Q: What does optPBE-vdW give for Re_Ga in full-Heusler GaCo2Fe (on 1 of 8 sublattice sites) (remark: doubtful: it includes the strain energy of another functional's geometry)?
A: The energy of substitution is 1.71 eV.

Q: What does RS-DDH give for Ca_Ba^× (site 1 of 2) in ordered Ba0.75Ca0.25F2 in No. 139 (24-atom host supercell)?
A: The calculated widest DOS gap near the Fermi level E_F is 10.36 eV and the calculated energy gap between occupied and unoccupied states is 10.36 eV.

Task: estimate the AM05 result for CaSrB4C4 in No. 97.
Answer: effective mass of electrons 0.66 m_0

Task: estimate the r2SCAN result for the (010) surface of CuCd2GaS4 in Cm (9.7 Å film).
Answer: surface energy 0.36 J/m^2

Task: estimate the PBEsol result for the (10-10) face of yttrium tin carbide Y2SnC in No. 194 (15.5 Å thick film).
Answer: density of states within about 0.2 eV of the Fermi energy 0.467 states/eV per atom

Task: estimate the HISS result for ordered Sc0.2In0.8N in No. 8.
Answer: calculated energy gap 2.07 eV

Q: What does r2SCAN give for the (110) face of Sc5Co4Ga intermetallic in No. 123 (8.8 Å thick film)?
A: The magnetic moment per atom is 0.21 Bohr magnetons per atom.

Task: estimate the revTPSS result for the molybdenum platinum silicide MoPt2Si3 in No. 26.
Answer: density of states within about 0.4 eV of the Fermi energy 0.221 states/eV per atom

Task: estimate the HSE06 result for V_O^× (next to 1 Hf and 1 Zr) in barium hafnium zirconium oxide Ba3Hf2ZrO9 in No. 164 (45-atom host supercell).
Answer: calculated widest DOS gap near the Fermi level E_F 3.570 eV and calculated energy gap between occupied and unoccupied states 1.332 eV

Q: What does BEEF-vdW give for the (10-11) face of titanium gold carbide Ti2Au2C in No. 166 (10.5 Å thick film)?
A: The work function Φ is 4.01 eV.

Task: estimate the PBEsol result for a neutral vanadium interstitial in tantalum vanadium oxide Ta2VO6 in No. 162 (27-atom host supercell) (remark: doubtful: the moment doesn't fit the electron count, so bands are partly filled on this k-mesh).
Answer: net spin magnetic moment per cell 5.619 μ_B and maximum spin magnetic moment on a single atom 2.027 μ_B

Q: What does HSE06 give for VW2Si6 in I4/mmm?
A: The calculated energy gap is 0.00 eV.

Q: What does r2SCAN give for RhAg2Au6 in Immm?
A: The ρ_calc is 16.27 g/cm^3, the average distance from each atom to its closest neighbor is 2.849 Å, the unit cell dimension a is 4.091 Å, the cell length b is 8.631 Å, the c-axis lattice parameter is 8.677 Å and the average nearest-neighbor distance around Au (CN = 12) is 2.888 Å.

Q: What does PBEsol give for the (100) face of PtNi6Zn2 intermetallic in No. 12 (11.3 Å thick film)?
A: The surface energy is 2.13 J/m^2.

Q: What does vdW-DF3-opt2 give for Sn_Si (site 1 of 2) in WNb3Si2C6 in No. 156 (on 1 of 6 sublattice sites)?
A: The density of states within about 0.4 eV of the Fermi energy is 0.436 states/eV per atom.

Task: estimate the r2SCAN result for V_Te^× (site 2 of 2) in GaY8Sb3Te4 in No. 166 (32-atom supercell, referenced to the pure elements).
Answer: E_form 4.30 eV

Q: What does r2SCAN+D3(BJ)+SOC give for ordered Sn0.25Ge0.75 (110) in No. 122 (4.2 Å film with H-terminated surfaces)?
A: The electron affinity χ is 3.08 eV.

Q: What does HSE03 give for the (11-20) face of YbHg2 intermetallic in No. 191 (9.7 Å thick film) (remark: doubtful: it includes the strain energy of another functional's geometry)?
A: The surface energy is 0.74 J/m^2.

Task: estimate the r2SCAN result for the (110) surface of Mg5Rh4Pt in P4/mmm (4.4 Å film).
Answer: surface energy 1.60 J/m^2

Q: What does r2SCAN give for V_Al^× in gamma′-AlNi3 in No. 221 (32-atom host supercell)?
A: The density of states within about 0.4 eV of the Fermi energy is 0.723 states/eV per atom, the spin polarization near E_F is -50.54 %, the net spin magnetic moment per cell is 8.425 μ_B and the maximum spin magnetic moment on a single atom is 0.441 μ_B.

Q: What does HSE12s give for ordered Sn0.5Ge0.5 in No. 186?
A: The calculated energy gap is 0.00 eV.

Task: estimate the PBEsol result for LaNi2Zn5 intermetallic in No. 71.
Answer: formation energy from the elements -0.27 eV/atom

Q: What does PBEsol give for Pr_Ce in cesium cerium copper sulfide CsCeCuS3 in No. 63 (on 1 of 6 sublattice sites)?
A: The unit cell dimension a is 3.997 Å, the cell length b is 15.06 Å, the c-axis lattice parameter is 10.31 Å, the average nearest-neighbor distance at the 6-coordinate dopant site is 2.701 Å and the lattice volume change on a per-atom basis is -0.085 %.

Task: estimate the r2SCAN result for a neutral Mo-on-W antisite in B2 WMo in Pm-3m (32-atom cell).
Answer: mean radial shift ⟨Δr⟩ of the defect's first neighbours (negative if inward) -0.002 Å and displacement d_max of the most displaced host atom 0.002 Å

Q: What does HSE06 give for the (10-10) face of lead cadmium selenide Pb2CdSe3 in No. 164 (7.3 Å thick film)?
A: The electron affinity χ is 3.74 eV.

Q: What does PBEsol give for Ti2Al3 intermetallic in No. 83?
A: The cell volume per atom is 15.7 A^3/atom.

Task: estimate the MACE-MPA-0 (machine-learned potential) result for the molybdenum tungsten iron sulfide MoW2FeS4 in No. 2.
Answer: G_H 42.69 GPa, E_VRH 111.0 GPa, ω_max(Γ) of the simulation cell 371.4 cm-1, mixing energy relative to Mo3FeS4 and W3FeS4 in the P-1 structure -1.035 meV/atom, ν_VRH 0.300 and aggregate compressional wave velocity V_P 4.333 km/s

Task: estimate the r2SCAN+rVV10 result for Ag_Mg (site 3 of 3) in ordered Mg0.625Zn0.375O in No. 10 (on 1 of 10 sublattice sites).
Answer: energy of substitution 6.80 eV

Q: What does PBEsol give for NbCo2Cu intermetallic in No. 225 (remark: without LO-TO splitting)?
A: The highest Γ-point phonon frequency is 251 cm-1.

Q: What does r2SCAN+SOC give for C substituting for B in Ba3Pt7B2 in C2/m (1 in 6)?
A: The density of states within about 0.4 eV of the Fermi energy is 0.314 states/eV per atom.

Task: estimate the HSE06 result for AlGaO2 in Imm2 (remark: doubtful: the cell and its end members may not have kept one structure).
Answer: mixing energy relative to GaO and AlO in the Immm structure -48.61 meV/atom

Q: What does PBEsol give for In5N2As2Sb (010) in No. 8 (4.0 Å thick film)?
A: The electron affinity χ is 3.72 eV.